We ran PBEsol on orthorhombic In5AlAs3Sb3(010) (space group #38) (8.6 Å thick film) (remark: doubtful: the cells may differ in a second way, such as a distortion that only some of them made, so their differences needn't come from the stated change) and found that its surface energy is 0.43 J m⁻².

When a neutral Zr vacancy in Hf6Zr2N (space group Fm-3m) (36-atom cell, from the pure elements) is calculated with MS1 (remark: doubtful), the ΔE_f is 2.67 eV.

When the (100) surface of Sn2HgBi2 (space group P-1) (8.8 Å film) is calculated with HSE06, the electron work function is 4.31 eV.

When trigonal SrMgZn2Ge2(11-20) (space group #164) (8.6 Å thick film) is calculated with GAM, the electronic density of states near the Fermi level (within about 0.2 eV) is 0.215 states/eV per atom.

When Ni3Cu (space group C2/m) is calculated with r2SCAN, the magnetic moment per atom is 0.48 Bohr magnetons per atom.

When trigonal Nb5V3C3N5 (space group #156) is calculated with PET-OMAD-S (machine-learned potential), the Hill shear modulus is 181.9 GPa, the Hill Young's modulus E_H is 452.3 GPa, the stiffness matrix element C11 is 513.4 GPa, the stiffness matrix element C12 is 161.6 GPa, the stiffness matrix element C13 is 155.2 GPa and the stiffness matrix element C33 is 689.0 GPa.

We ran MACE-MPA-0 (machine-learned potential) on Rh substituting for Sr in Sr2CuO3 (space group Immm) (1 in 10) (remark: doubtful: the cells may differ in a second way, such as a distortion that only some of them made, so their differences needn't come from the stated change) and found that its substitution energy is 5.98 eV.

We ran rSCAN on LiCu2AgO4 (space group Pmm2) and found that its electronic density of states near the Fermi level (within about 0.4 eV) is 0.402 states/eV per atom.

We ran HSE06 on rhombohedral PtNi3(10-10) (space group #166) (4.5 Å thick film) and found that its magnetic moment per atom is 0.84 Bohr magnetons per atom.

When TaW3Se6Te2 (space group P-6m2) is calculated with TM, the electronic density of states near the Fermi level (within about 0.4 eV) is 0.220 states/eV per atom.

When La2AgSn2 (space group P4/mbm) is calculated with r2SCAN+SOC, the electronic density of states near the Fermi level (within about 0.2 eV) is 0.587 states/eV per atom.

We ran LDA on MnP-type RhSb(001) (15.8 Å thick film) and found that its electronic density of states near the Fermi level (within about 0.2 eV) is 0.430 states/eV per atom.